a free-standing (001) film of 3 cation layers cut from α-PbO2-type (Pbcn) SnO2, indexed on a 4.7 × 5.7 × 5.2 Å cell, bare by r²SCAN+rVV10 (remark: not checked against measurements) → polar displacement of the cations relative to the anions in the film's middle (in-plane magnitude) 0.053 Å, polar displacement of the cations relative to the anions in the film's middle (out-of-plane magnitude) 0.000 Å